{"formula": "β-Ga2O3", "case": "Zn_i diffusion, path: the lowest for long-range travel along one line, charge +2", "xc": "HSE06", "remark": "an unconfirmed saddle; not checked against measurements", "barrier height for migration [eV]": 0.66}